rock-salt CsF, (110) facet, slab thickness = 12.6 Å | GGA-PBEsol | computed direct gap Eg,dir 4.489 eV
BiSbI₆ (space group R3) | PBE+D3 | computed direct gap Eg,dir 2.159 eV
SnSi₂Ge₃ (space group I4̄m2), (100) facet, 6.1 Å slab, dangling bonds saturated with H | PBE0@PBE | computed direct gap Eg,dir 2.380 eV
PbSiGe₂ (space group P3m1), (112̄0) facet, slab thickness = 4.2 Å | r2SCAN meta-GGA | computed direct gap Eg,dir 0.555 eV